Crystal; Space group; Case; Method; Remark; Result
(0001)-oriented wurtzite-phase ZnO, surface-hydroxylated to 5.6 bridging OH groups/nm²; -; "surface O atom (bonded to H and 2 Zn; donating an H bond to O; 0.2 Å above the adsorbate-free surface's top heavy atom; one of 2 alike) beside the adsorbed product of the step O-InMe(dmp)* + H2O → O-In(OH)(dmp)* + CH4 (earlier: InMe2(dmp) binds at O-H and loses Me as CH4; dmp = 3-dimethylaminopropyl), coverage 0.92 per nm²"; r2SCAN+rVV10; "the slab has an unscreened polarization field; the product may have lower forms"; "d_O-H 0.97 Å; d_min(O–Zn) 2.03 Å; maximum O–Zn bond length 2.06 Å; H···O distance of the donated hydrogen bond 2.25 Å"
slab of Al0.25Ga0.75N with Si3N4-covered polar faces; -; "Ga atom (bonded to 4 N at 1.93 to 1.95 Å; 3.0 Å from the defect's centre; 3.3 Å into the Al0.25Ga0.75N from the interface at the metal face (0001) of Al0.25Ga0.75N) at interstitial H (charge +1; 1.4 Å into the Al0.25Ga0.75N from the interface at the metal face (0001) of Al0.25Ga0.75N) in a stack"; HSE06 ΔSCF; "atoms' shifts narrowly missed their lab check; one small model of the interface"; ΔE_B(Ga 2p) relative to the same atom in the defect-free system 0.41 eV
non-crystalline Ga-Zn oxide of metal composition Ga:Zn = 2:1; -; "Zn atom (bonded to 4 O; 3.00 Å from the defect) at interstitial H (charge -1; as H on metal; nearest metals Ga at 1.6 Å, Ga at 2.7 Å, Zn at 3.0 Å, Zn at 3.0 Å and Ga at 3.1 Å)"; r2SCAN; "not checked against measurements; a learned potential made the glass; usually not the lowest form at this charge; without the cell's charged background, about 0.2 eV higher per unit of positive charge; with the core hole its sign may differ"; "initial-state zinc 1s core-electron binding energy minus its mean value in the film without defects -0.81 eV; Zn 1s binding energy shift without final-state effects, relative to the same atom in the absence of the defect 0.06 eV"
amorphous In-Zn oxide (In:Zn = 1:1); -; "O atom (neighbours Zn at 1.96 Å (which has 3 O), Zn at 1.98 Å (4 O), Zn at 2.17 Å (4 O), In at 2.18 Å (6 O); 2.78 Å from the defect) at interstitial H (charge -1; as H on metal; nearest metals Zn at 1.7 Å, In at 1.9 Å, Zn at 2.9 Å, Zn at 3.3 Å and Zn at 3.4 Å)"; HSE06 on r2SCAN geometries; "such values missed their lab check; a learned potential made the glass; usually not the lowest form at this charge; includes a lasting rearrangement of the glass"; "C_Q(¹⁷O) -2.58 MHz; asymmetry parameter η of the electric field gradient tensor 0.25"
CaF2; Fm-3m; O on F's site, net spin 1 μB at charge 0 and 0 μB at charge -1; r2SCAN; "the carrier changes its orbital on the way; from an extrapolated curve; such barriers missed their lab check, and real ones can be far lower"; classical hole trapping barrier from configuration-coordinate potential energy curves, defect charge -1 before capture 0.22 eV
ferroelectric lithium metaniobate; -; substitutional Mn impurity at the Nb site, with the pure elements as reservoirs; rev-vdW-DF2 with HSE06 band edges; not checked against measurements; "formation energy (E_F = E_g/2) 4.77 eV; ground-state defect charge for E_F − E_V = E_g/2 -1 e"
clean β-Ga2O3(010) slab; -; ordered monolayer of the sulfonic acid C6H6O3S (R-SO3H → RSO3* + H*, R = phenyl, H* on a surface anion), 1.46 molecules per nm², 1 per cell; r2SCAN+rVV10 on rev-vdW-DF2 geometries; "this kind of calculation missed its lab check; such changes were mostly too negative"; work function change upon coating (vacuum level shift, no band bending) -0.74 eV
Ge diffusion along the Σ5 (310)[001] symmetric tilt grain boundary in fcc Rh; -; -; RPBE; "the same calculation in r2SCAN missed its lab check; may depend on the cell's width"; "activation energy for diffusion along [001] (including any defect formation energy) 1.72 eV; activation energy for diffusion along [1-30] (including any defect formation energy) 1.61 eV; minimum activation energy over directions, referenced to bulk diffusion -1.26 eV; activation energy of the triple product sδD_gb minus that of bulk diffusion (easiest direction) -1.84 eV"
gallium monoarsenide; -; substitutional Si impurity at the Ga site next to a substitutional S impurity at the As site, charge 0, atom: Si with 3 As at 2.44 to 2.45 Å and 1 S at 3.10 Å, part of the defect; HSE06 ΔSCF on r2SCAN geometries; "such values missed their lab check; one k-point can split like atoms by about 0.3 eV; the frozen core may make Si's shifts 10 to 20% too large"; Si 2p BE shift referenced to the silicon-on-gallium defect with charge +1 -1.72 eV
oxygen interstitial defect in amorphous In-Ga-Zn oxide of metal composition In:Ga:Zn = 3:1:1; -; at a site where it rests at charge 0 as a peroxide ion, with O bonded to Zn at 1.99 Å, In at 2.18 Å, and O bonded to In at 2.15 Å, In at 2.24 Å, In at 2.64 Å, Fermi level at the conduction band minimum, against ½O2; HSE06; "a learned potential made the glass; not checked against measurements, and a related check on crystals missed; one site in one model"; formation energy in charge state 0 0.62 eV
clean Al(111); -; ordered monolayer of the phosphonic acid C10H6F17O3P (R-PO(OH)2 → RPO3* + H2, R = 1H,1H,2H,2H-perfluorodecyl); BEEF-vdW on rev-vdW-DF2 geometries; "not checked against measurements; a thicker slab binds a little more weakly; a small difference, which magnifies errors"; "differential reaction energy per molecule from 2.42 to 2.90 molecules/nm² (negative = favorable) -4.0 eV; differential reaction energy per molecule from 2.90 to 3.63 molecules/nm² (negative = favorable) -3.5 eV"
H:Si0.5Ge0.5(100)-(2×1) with both atoms of every dimer singly H-terminated; -; adsorbed product of the step Si-H* + Ti(NMe2)4 → Si-Ti(NMe2)3* + HNMe2, coverage 0.82 per nm²; r2SCAN on r2SCAN+rVV10 geometries; "one random arrangement of the alloy; the product may have lower forms"; ΔVL on adsorption with respect to the adsorbate-free substrate -0.96 eV
IrAl; Pm-3m, no. 221; neutral vacant Al site; PBEsol on r2SCAN geometries; not checked against measurements; E_f (bulk Al reference) 1.52 eV
α-cristobalite SiO2(101) with 4.9 single silanols per nm²; -; "O atom (in C4FeO4; bonded to C; O-C 1.14 Å; one of 2 alike) of the adsorbed product of the step Fe(CO)5 → Fe(CO)4* + CO, coverage 0.61 per nm²"; r2SCAN on r2SCAN+rVV10 geometries; "the product may have lower forms; less sure, as electrons probably drifted into a level that the hole pulls down"; "Bader charge on O in the core-hole state, including the charge of the hole -0.67 e; ΔN_Bader of the adsorbate (core-hole state minus ground state, overestimates charge transfer) 0.10"
gaseous AlH2(NHtBu); -; name: (tert-butylamido)dihydridoaluminium; binary-encounter-Bethe (BEB) theory on G0W0 levels//ωB97X-D3(BJ); this method missed its lab check; peak electron-impact TICS 18.1 Å²
c-boron monoarsenide; -; substitutional Sb impurity at the B site, net spin 1 μB at charge +1 and 0 μB at charge 0; DD-r2SCAN; -; "total mass-weighted distortion ΔQ (+1/0) 4.91 amu^½ Å; largest atomic displacement between the +1 and 0 charge states 0.42 Å"